Calculated properties

Calculations on LuAu3 [Pmmn] with r2SCAN+rVV10 yield a bandwidth of hyperbolic dispersion of 0.00 eV, a C*ab of 11, a CIE L* of 82, a color coordinate a* of -1, a b* value of 11 and a lowest plasma energy ħω_p over all polarisations of 4.75 eV.
With r2SCAN, we obtain for Na2ThTi3O9 [Pnma] a calculated Eg^dir of 1.62 eV.
With PBEsol with the coupling to phonons, we obtain for RhCuH2 [R-3m] a linear specific heat coefficient of 4.51 mJ/(mol K²).
Measurements on TlGaSe2 (C2/c) find a band gap of 1.93 eV (indirect). Calculations on TlGaSe2 [I4/mcm] with HSE06 yield a calculated band gap Eg of 1.03 eV.
Calculations on IrSn [P-62m] with r2SCAN yield a bulk resistivity at room temperature of 5.5 μΩ·cm.
With r2SCAN+rVV10, we obtain for BiTeCl [Pnma] a static k value of 29.7.
With HSE06, we obtain for nordenskiöldine (CaSn(BO3)2) a calculated Eg^dir of 6.23 eV.
With time-dependent LDA, we obtain for RbLiS [P4/nmm] a main EELS peak energy (TDDFT) of 21.0 eV.
Calculations on Pd2Te4Se3 [R3] with r2SCAN+rVV10 yield a heat of formation of -0.20 eV/atom.
With PBEsol with the coupling to phonons, we obtain for Cu2SeS [P-4m2] a linear specific heat coefficient of 12.08 mJ/(mol K²).
Calculations on Cs2TlSbI6 [Fm-3m] with r2SCAN+rVV10 yield a largest principal effective mass of holes of 0.09 mₑ, a splitting between the top two valence bands at the VBM of 1.67 eV, a minimum CB to CB+1 separation ΔE_min around the CBM of 0.00 eV, a minimum energy spacing between the highest and second-highest valence bands near the band edge of 1.57 eV and a max(⟨me*⟩, ⟨mh*⟩) of 0.22 mₑ.
With rev-vdW-DF2, we obtain for Cs4HgTeF4 [P3m1] a density of 5.27 g/cc and an E_hull (compound itself excluded from the hull) of 45 meV per atom.
Calculations on K2NaPO4 [I-4] with r2SCAN+rVV10 yield a density of 2.69 g/cc, an E_hull (compound itself excluded from the hull) of 32 meV per atom and an atomisation energy per atom of 4.63 eV/atom.
With a model fitted to full electron-phonon transport (PBEsol, on bands fitted to HSE06's, with spin-orbit coupling), we obtain for 4H-PbI2 [P63mc] (carriers: holes) an optimal orientation-averaged p-type S²σ from a model fitted to full e-ph matrix elements of 2.5 μW/(cm K²).
With r2SCAN+rVV10, we obtain for HgP2Br2 [P21] a density of 5.07 g/cc and an atomisation energy per atom of 2.47 eV/atom.
With r2SCAN+rVV10, we obtain for Rb2PdTe2 [Immm] a magnetic moment per atom of 0.00 μB per atom.
Calculations on InI [Cmcm] with r2SCAN+rVV10 with independent particles and HSE06's gap, at long wavelengths yield a static birefringence Δn (IPA) of 0.239 and an independent-particle refractive index in the long-wavelength limit of 2.99.
Calculations on alpha-TiNI with HSE06+D3 yield a heat of formation of -1.30 eV/atom.
Calculations on SnSbTe [P3m1] with r2SCAN yield a magnetic moment per atom of 0.00 μB per atom.
With r2SCAN, we obtain for Lu(SeO3)F [P21/m] an atomic volume of 16.0 Å³ per atom.
With r2SCAN+rVV10, we obtain for Tl3VO4 [P-3] a magnetic moment per atom of 0.00 μB per atom.
Calculations on Au2AgIn [Pmmn] with r2SCAN yield an atomic volume of 18.4 Å³ per atom.
Calculations on NaMgF3 [Pm-3m] with r2SCAN (remark: without LO-TO splitting) yield a top zone-centre optical mode of 561 cm^-1.
Calculations on CaYNiH5 [Imm2] with r2SCAN yield a magnetic moment per atom of 0.00 μB per atom.